NbB (Fm-3m) was studied in LAK, where its DOS within ~0.4 eV of EF equals 0.196 states/eV per atom. CaHfCu4Al2 (P-6m2) was studied in hybrid DFT (HSE06), where its DOS within ~0.4 eV of EF equals 0.333 states/eV per atom. Within DFT-PBEsol, Ba_La in La2Ni2Au (No. 65) (8.33% Ba) is found to have a DOS within ~0.4 eV of EF of 0.741 states/eV per atom. Within r2SCAN+D3(BJ), As_N⁰ (site 2 of 3) in Ga2NAs (No. 6) (24-atom cell) is found to have a DOS within ~0.4 eV of EF of 0.067 states/eV per atom. Ti_Mn in C38-type MnAlGe (1 in 8) was studied in DFT-PBEsol, where its DOS within ~0.4 eV of EF equals 0.509 states/eV per atom, its spin polarization near the Fermi level equals -14.84 %, its total magnetic moment per cell equals 13.91 Bohr magnetons and its largest single-site spin moment (m_max) equals 2.085 Bohr magnetons. Nb_Zr⁰ in Hf2ZrNbN4 (No. 123) (32-atom cell) was studied in DFT (r2SCAN), where its DOS within ~0.4 eV of EF equals 0.375 states/eV per atom. Within DFT (r2SCAN), V_Y⁰ (12-fold site) in Y4RuIr (No. 15) (24-atom cell) is found to have a DOS within ~0.4 eV of EF of 0.697 states/eV per atom. KEuSiS4 (P21/m) was studied in DFT (r2SCAN), where its DOS within ~0.4 eV of EF equals 0.423 states/eV per atom, its spin polarization near the Fermi level equals 70.02 % and its largest single-site spin moment (m_max) equals 6.191 Bohr magnetons. Zr4ZnCdO (P-1) was studied in DFT-PBEsol, where its DOS within ~0.4 eV of EF equals 0.804 states/eV per atom and its mixing energy relative to Zr4Zn2O and Zr4Cd2O in the C2/m structure equals 16.82 meV atom⁻¹. Within DFT (r2SCAN), Sr_La (next to 8 La, 2 Ru and 2 Sn) in La4RuSn (No. 15) (1 in 16) (remark: doubtful: the cells may differ in a second way, such as a distortion that only some of them made, so their differences needn't come from the stated change) is found to have a DOS within ~0.4 eV of EF of 0.865 states/eV per atom. A neutral Rh vacancy in RhAl3 (P42/mnm) (32-atom cell) was studied in rev-vdW-DF2, where its DOS within ~0.4 eV of EF equals 0.240 states/eV per atom. Within vdW-DF2, Cu_i⁰ in RuPt2CuAl2 (No. 115) (24-atom cell) is found to have a DOS within ~0.4 eV of EF of 0.656 states/eV per atom. In_Sb in LaRhNiSnSb (No. 67) (1 in 6) was studied in DFT-PBEsol, where its DOS within ~0.4 eV of EF equals 0.572 states/eV per atom. Within HSE06+D3(BJ), Cl substituting for Se (site 1 of 2) in 3R-NbSe2 (R3m) (1 in 32) (remark: doubtful: the cells may differ in a second way, such as a distortion that only some of them made, so their differences needn't come from the stated change) is found to have a DOS within ~0.4 eV of EF of 0.430 states/eV per atom. Within MN15-L, Ta_Hf⁰ (site 2 of 2) in Hf3TaSe8 (No. 164) (36-atom cell) is found to have a DOS within ~0.4 eV of EF of 0.313 states/eV per atom. O substituting for C in Nb2GaC MAX phase (P63/mmc) (1 in 8) was studied in HSEsol, where its DOS within ~0.4 eV of EF equals 0.332 states/eV per atom. Within BEEF-vdW, NiCo3Al4 (No. 65) is found to have a DOS within ~0.4 eV of EF of 0.560 states/eV per atom. Hf3TiBi2P2 (No. 156) was studied in r2SCAN+SOC, where its DOS within ~0.4 eV of EF equals 0.328 states/eV per atom. Te_P in Ti2PBi (No. 194) (1 in 8) was studied in HSEsol, where its DOS within ~0.4 eV of EF equals 0.346 states/eV per atom. Within rVV10, WTiMo2Se7S (No. 1) (far pair) is found to have a DOS within ~0.4 eV of EF of 0.406 states/eV per atom. Within DFT (r2SCAN), Bi_Sb in Pd2InSb (No. 187) (1 in 8) is found to have a DOS within ~0.4 eV of EF of 0.464 states/eV per atom. Within optPBE-vdW, Al_V⁰ in VCo9Al2 (No. 123) (48-atom cell) (remark: doubtful) is found to have a DOS within ~0.4 eV of EF of 1.416 states/eV per atom, a spin polarization near the Fermi level of -60.86 %, a total magnetic moment per cell of 39.23 Bohr magnetons and a largest single-site spin moment (m_max) of 1.303 Bohr magnetons. Au3InGaSb (No. 11) was studied in DFT-PBEsol, where its DOS within ~0.4 eV of EF equals 0.385 states/eV per atom. W_Hf (site 1 of 2) in CaHf3Pd12 (No. 123) (1 in 6) was studied in DFT-PBEsol, where its DOS within ~0.4 eV of EF equals 0.314 states/eV per atom.